Calculated properties

model of the native oxide film on cobalt, wurtzite CoO(0001) with bridging OH at a surface density of 5.7 nm⁻², reaction MoCl5 → MoCl4* + Cl* at a full inhibitor layer of acetylacetone (enol) (bound by Hacac + OH* → C5H7O2* + H2O; 2.8 per nm²), 1.40 nm² surface unit cell by r²SCAN+rVV10 (remark: not checked against measurements; its electronic state is in doubt; other bonds change too) -> reaction energy (from the separated reactants to the adsorbed products) -3.17 eV
clean W(110) surface, reaction TaCl5 → TaCl4* + Cl*, 1.13 nm² surface unit cell by RPBE//r²SCAN+rVV10 (remark: not checked against measurements) -> reaction energy (from the separated reactants to the adsorbed products, with the surface annealed) -2.96 eV
reaction AlCpI2* → AlCpI* + I* on Al/Ir-terminated IrAl(110) by r²SCAN+rVV10//rev-vdW-DF2 (remark: this method puts whole depositions too far uphill) -> reaction energy (each species adsorbed separately) -0.53 eV
chlorine loss from adsorbed SiHCl3 (SiHCl3* → SiHCl2* + Cl*) on the Mo/Si-terminated (110) slab of tetragonal MoSi2 by rev-vdW-DF2 (remark: not checked against measurements) -> reaction energy (each species adsorbed separately) -0.27 eV
bare MgO(100), etch step *MgBr + HBr(g) → *MgBr-Br + H (on 1 O) (HBr splitting its H-Br bond; once the site has reacted with 1 HBr), 1.41 nm² cell by RPBE//r²SCAN+rVV10 (remark: not checked against measurements; other bonds change too; the product isn't quite the equation's) -> reaction energy (from the separated reactants to the product) -0.53 eV
hydrogenated amorphous carbon with 36 atomic percent hydrogen (simulated as C96H54), reaction C=C + HF → C(F)-CH of one molecule with one C=C bond, at one 1.35 Å bond picked for a low transition state, with the attacked C bonded to 3 C, and the double bond's other C to 3 C at angles of 109° and 115° to the bond by PBE0-D3(BJ) on r²SCAN+rVV10 geometries (remark: the same calculation in r2SCAN+rVV10 missed its lab check on reaction energies; the glass is a bond-switching model) -> reaction energy (from the free gas and the empty glass, negative if favourable) 0.10 eV
otherwise H-covered 4H-SiC(000-1) with bilayer steps, reaction SiH2(g) → SiH2* (addition to dangling bonds; one Si atom bonds to the bare site) at a bare Si atom at a step's edge, a neighbouring Si bears H, 2.62 nm² cell by rev-vdW-DF2//r²SCAN+rVV10 (remark: not checked against measurements; a structure isn't fully relaxed) -> reaction energy (from the separated reactants to the product) -2.50 eV
loss of one N atom from adsorbed CCN to the Co/Si-terminated CoSi(100) surface, leaving C2* and N* by RPBE//rev-vdW-DF2 (remark: not checked against measurements) -> reaction energy (each species adsorbed separately) 0.63 eV
methylated amorphous SiO2 (a model of SiOCH), with 2.8 Si-CH3 and 1.4 OH per nm², reaction O-H* + hexyne → O-(hexyne·H)* (hexyne = 3-hexyne), 1.45 nm² cell by rev-vdW-DF2//r²SCAN+rVV10 (remark: not checked against measurements; one patch of a glass that a learned potential made; the slab may have a lower form) -> reaction energy (from the separated reactants to the adsorbed products) -1.56 eV
reaction RuO(dmbd)* → Ru(dmbd)* + O* on Ru(10-15), dmbd: 2,3-dimethylbutadiene by r²SCAN+rVV10//rev-vdW-DF2 (remark: this method puts whole depositions too far uphill) -> reaction energy (each species adsorbed separately) -0.49 eV
amorphous WO3 slab with a surface OH density of 4.1 per nm², modeling the native oxide on tungsten, reaction Mo(C6H6)2 → Mo(C6H6)* + C6H6, 1.46 nm² surface unit cell by rev-vdW-DF2//r²SCAN+rVV10 (remark: not checked against measurements; a structure isn't fully relaxed; may be too low, as electrons probably enter the slab's coarsely sampled conduction band; one patch of a glass that a learned potential made) -> reaction energy (from the separated reactants to the separated products) -0.24 eV
reaction CH* → C* + H* on Si-terminated HfSi(210) (axes b < c < a) by RPBE//rev-vdW-DF2 (remark: not checked against measurements; the surface itself rearranges) -> reaction energy (each species adsorbed separately) 1.26 eV